formula & case & method & remark & core-level C 1s binding-energy shift (relative to C bonded to H and 2 C in gaseous benzaldehyde, a mean over 3 such atoms, after adding the adsorbate-free surface's work function) [eV] \\
\hline
adsorbate-free Cu (111) facet & C atom (bonded to H and 2 C; one of 3 alike) of intact adsorbed benzaldehyde, coverage 1.14 × 10¹⁴ cm⁻² & PBEsol ΔSCF on r2SCAN+rVV10 geometries & not checked against measurements & -1.50 \\